Simulation summary

r2SCAN predicts that the neutral point defect Vac_O in Ba4Sc2Hf2O11 [P4/mmm] has an energy of a vacancy of the most electronegative element of 5.88 eV and a change of the net moment by a vacancy of 2 μB.
HSE06 predicts that the neutral point defect Vac_O in BeRh2O4 [Pnma] has an energy of a vacancy of the most electronegative element of 3.80 eV and a change of the net moment by a vacancy of 0.00 μB.
r2SCAN gives the neutral point defect Vac_Ge in FeNi3Ge4 [Pm] an energy of a vacancy of the most electronegative element of 1.89 eV and a change of the net moment by a vacancy of 1.6 μB.
r2SCAN+rVV10 gives the neutral point defect Vac_Cl in Rb4MgCl6 [R-3c] an energy of a vacancy of the most electronegative element of 4.93 eV and a change of the net moment by a vacancy of 1 μB.
r2SCAN gives a neutral C vacancy in Hf2TiWC4 [P2/m] an energy of a vacancy of the most electronegative element of 0.39 eV and a change of the net moment by a vacancy of 0.00 μB.